DFT results

compound & space group & expt. & functional & result \\
\hline
ScOF & No. 29 & - & HSE06+D3 & enthalpy of formation -3.93 eV per atom \\
SrMgSn & No. 62 & - & r2SCAN & D_calc 4.31 g/cm^3; energy above the convex hull of competing phases -76 meV/atom; cohesion energy 2.92 eV per atom; Fermi-level density of states 0.02 per eV per atom \\
elpasolite Cs₂NaLaBr₆ & - & Cs2NaLaBr6 (elpasolite): density 3.93 g/cm³ (single crystal, Ce-doped) & r²SCAN+rVV10 & D_calc 4.00 g/cm^3; energy above the convex hull of competing phases 24 meV/atom; cohesion energy 3.69 eV per atom \\
LaGdFe₂O₆ & No. 31 & - & r²SCAN+U & enthalpy of formation -2.82 eV per atom \\
Ag2BaPbSe4 & I222 & - & r2SCAN & D_calc 6.23 g/cm^3; energy above the convex hull of competing phases 63 meV/atom; cohesion energy 3.36 eV per atom \\
Na₃MgH₅ & No. 127 & - & r2SCAN & atomic volume 12.7 Å^3/atom \\
BiB₂O₃F₃ & No. 8 & - & HSE06 & computed min. direct gap 5.99 eV; D_calc 5.70 g/cm^3; energy above the convex hull of competing phases 45 meV/atom \\
CaFe₂PdO₅ & No. 127 & - & r2SCAN & max. atomic moment 3.60 Bohr magnetons; net magnetization 0.00 T; E(lowest non-FM order) − E(FM) -286 meV per magnetic atom \\